Computed values

Formula	Symmetry	Case	Theory	Remark	top zone-centre optical mode [cm^-1]
Al1 As1 Ga1 Sb1	Pmm2	(001) biaxial strain, ε = -1.5%	PBEsol	without LO-TO splitting	352
Co1 Pt3 Si8	Cmmm	-	PBEsol	without LO-TO splitting	419